When the (112̄0) CoCuSn₂ surface (space group P6̄m2) (10.0 Å thick film) is calculated with HSE12s, the density of states within about 0.2 eV of the Fermi level is 0.269 states/eV per atom, the spin polarisation near the Fermi level is -11.25 % and the largest spin moment on one atom is 2.007 μB. We ran vdW-DF3-opt2 on a neutral C-on-Al antisite defect in TiMoAlC (space group P6₃mc) (32-atom host supercell, chemical potentials taken from the elemental phases) and found that its defect formation energy is 4.06 eV. When the (001) scandium(III) selenide surface (space group Fddd) (22.8 Å thick film) is calculated with hybrid DFT (HSE06), the computed smallest direct gap is 1.682 eV. Experimentally, bulk Sc2Se3 (Fddd) has a band gap of 2.13 eV. We ran DFT (r2SCAN) on the (100) MgBeZn₂O₄ surface (space group I4̄2m) (6.6 Å thick film) and found that its ionization energy is 6.45 eV. We ran PBEsol+SOC on a neutral Au interstitial in RbAuS₂O₈ (space group P1̄) (simulation box of 36 atoms) and found that its net spin moment of the cell is 0.968 μB, its largest spin moment on one atom is 0.462 μB and its largest orbital moment on one atom, in size is 0.134 μB. When Sc₈C₃N (space group R3̄m) is calculated with r2SCAN+D3(BJ)-ATM, the density of states within about 0.4 eV of the Fermi level is 0.576 states/eV per atom. When a neutral Sb-on-P antisite defect (site 1 of 5) in ordered InP₀.₆₂₅Sb₀.₃₇₅ (space group Cm) (simulation box of 32 atoms) is calculated with DFT (PBEsol), the computed gap between filled and empty levels is 0.000 eV. We ran HISS on K₂Pb₂Ge₂O₇ (space group P3̄) and found that its computed widest gap near the Fermi level is 4.614 eV and its computed gap between filled and empty levels is 4.614 eV. When MoNiCu (space group P6̄m2) is calculated with DFT (PBEsol), the volume is 12.2 Å³/atom. When Mn substituting for Zn in kesterite Cu2ZnGeS4 (space group I-4) (1 in 5) is calculated with MACE-MPA-0 (machine-learned potential), the substitution energy is 0.29 eV. When Ca incorporated on the Ti sublattice in α-TiAu (1-in-16 replacement) is calculated with r2SCAN+SOC, the substitution energy is 1.68 eV. We ran PET-MAD-S 1.6 (machine-learned potential) on the (11-20) surface of K4BeP2 (space group R-3m) (5.5 Å film) and found that its surface energy is 0.28 J/m2. We ran SevenNet-l3i5 (machine-learned potential) on Ca₄InSnGe₄ (space group P4/m) and found that its volume is 24.6 Å³/atom. When InGaS2 (space group C2/c) is calculated with r2SCAN-L, the volume is 24.6 Å³/atom. When a neutral P interstitial defect in ZrNiSi (space group Pnma) (24-atom host supercell, chemical potentials taken from the elemental phases) is calculated with r2SCAN+SOC, the defect formation energy is 1.39 eV. When a neutral P-on-S antisite in Zr4P3S (space group R-3m) (32-atom cell) is calculated with DFT (LDA), the density of states within about 0.4 eV of the Fermi level is 0.450 states/eV per atom.